DFT results

tetragonal Y5AsS4 in I4/m
functional: anisotropic Eliashberg theory in r2SCAN
superconducting transition temperature from anisotropic Eliashberg theory in r2SCAN, including any correction for spin-orbit coupling: 1.7 K